rhombohedral CaZnAsCl (No. 166), free-standing 2D crystal, 1 layer | DFT-LDA | electron effective mass 0.10 mₑ
monoclinic ordered PbSr0.5Ca0.5Te2 (No. 10) | HSE | electron effective mass 0.21 mₑ
triclinic ordered AgAlSTe0.5Se0.5 (No. 1) | r²SCAN | electron effective mass 0.20 mₑ
YNbO4 (I41/amd) | r²SCAN | electron effective mass 1.03 mₑ